First-principles data

Within PET-OMat-S (machine-learned potential), Pd₆AgAl₂ (Fmmm, #69) is found to have a heat of formation of -0.5 eV per atom.
Within DFT-HSE06, In2ZnTe2 (P21/m) (remark: doubtful: it includes the strain energy of another functional's geometry) is found to have a heat of formation of -0.2 eV per atom.
ZnPbO3 (R32) (R32 order with 57% unlike pairs) was studied in DFT-PBEsol, where its heat of formation equals -1.1 eV per atom.
ZrV₂WN₂ (I4̄m2, #119) was studied in PET-MAD-S 1.6 (machine-learned potential), where its heat of formation equals -0.9 eV per atom.
Within DFT-PBEsol, NbRuN (P4/nmm, #129) is found to have a heat of formation of -0.7 eV per atom.
Within r²SCAN+D3(BJ), GaBr₂I (C2/m, #12) is found to have a heat of formation of -1.0 eV per atom.
Within rVV10, C₁₂H₁₈Cd₂Cl₄N₆S₂ (P1̄, #2) is found to have a heat of formation of -0.3 eV per atom.
Within DFT-r2SCAN, Zr₂VMnGe₂ (P4̄m2, #115) (remark: doubtful) is found to have a heat of formation of -0.7 eV per atom.
RbBe4P3 (R-3m) was studied in MACE-MPA-0 (machine-learned potential), where its heat of formation equals -0.3 eV per atom.
Na₂YBiO₄ (P2/m, #10) was studied in DFT-HSE06 (remark: doubtful: it includes the strain energy of another functional's geometry), where its heat of formation equals -2.1 eV per atom.
Within MS-PBEl, Pt3Au3NiSn (Amm2) (remark: doubtful: it includes the strain energy of another functional's geometry) is found to have a heat of formation of -0.1 eV per atom.
Zr₅Tl (Amm2, #38) was studied in RPA@r²SCAN, where its heat of formation equals 0.0 eV per atom.
Within optB88-vdW, Ba4O3 (R-3m) (remark: doubtful: it includes the strain energy of another functional's geometry) is found to have a heat of formation of -2.5 eV per atom.
Within r²SCAN+D3(BJ), NaLiZnSe₂ (P3m1, #156) (remark: doubtful: it includes the strain energy of another functional's geometry) is found to have a heat of formation of -1.2 eV per atom.
Within SOGGA11, Zn₃Hg₅Se₄Te₄ (P3m1, #156) (ordered Cm structure with 50% unlike-atom pairs) is found to have a heat of formation of -0.3 eV per atom.
Ni₃Li₃Ga₂ (Pmmm, #47) was studied in DFT-r2SCAN, where its heat of formation equals -0.2 eV per atom.